Task: estimate the r2SCAN result for the (11-20) surface plane of rhombohedral barium strontium telluride (BaSrTe₂) in R3m (d_slab = 11.7 Å).
Answer: ionization potential 4.27 eV

Task: estimate the PBEsol+D3(BJ) result for Na5Cl4Br in C2/m.
Answer: calculated smallest direct gap 4.370 eV

Task: estimate the rMS-RPBEl result for CoPd5HfGe4 in Amm2.
Answer: density of states within about 0.4 eV of the Fermi level 0.443 states/eV per atom

Task: estimate the LDA result for monoclinic YCaO₂Cl in C2/m (remark: doubtful: it includes the strain energy of another functional's geometry).
Answer: formation energy -3.39 eV per atom

Task: estimate the PBEsol+SOC result for the (100) surface plane of tetragonal praseodymium copper antimonide (PrCuSb₂) in P4/nmm (d_slab = 4.3 Å).
Answer: work function 3.76 eV

Task: estimate the SOGGA result for Y substituting for La in La2AuZnSi2 in P-6m2 (1 in 8).
Answer: density of states within about 0.4 eV of the Fermi level 0.662 states/eV per atom

Task: estimate the PET-OMat-S (machine-learned potential) result for Au8AgZn6 in R-3.
Answer: shear modulus (Hill average) 19.54 GPa, Young's modulus (Hill average) 54.60 GPa, elastic constant C11 111.5 GPa, elastic constant C12 66.45 GPa, elastic constant C13 75.17 GPa and elastic constant C33 152.5 GPa

Task: estimate the PBEsol result for Cr substituting for Ge in half-Heusler TiPtGe in F-43m (1 in 8).
Answer: net spin moment of the cell 2 μB and largest spin moment on one atom 2.649 μB